DFT results

- bare (0001) surface of α-Al2O3, Al atom (in CH3Al; bonded to C, and to 3 O of the surface) of reacted AlHMe2 (split into CH3Al (on O), H (on Al) and CH3 (on Al)), adsorbate coverage of 0.73 per nm²: r2SCAN+rVV10 (remark: other products may be lower) Al-C bond distance 1.92 Å, min. Al-O bond length (to surface) 1.81 Å, maximum Al–O bond distance to the substrate 1.86 Å, perpendicular height above the outermost heavy atom of the adsorbate-free substrate 1.0 Å
- bare Mo(110), Al atom (bonded to 2 C and Cl, and to 3 Mo of the surface) of intact adsorbed AlMe2Cl, coverage 0.89 per nm²: r2SCAN+rVV10 (remark: at best metastable, as a reacted form is lower) Al-C bond distance 1.98 Å, Al-Cl bond distance 2.30 Å, min. Al-Mo bond length (to surface) 2.71 Å, maximum Al–Mo bond distance to the substrate 2.74 Å, perpendicular height above the outermost heavy atom of the adsorbate-free substrate 2.2 Å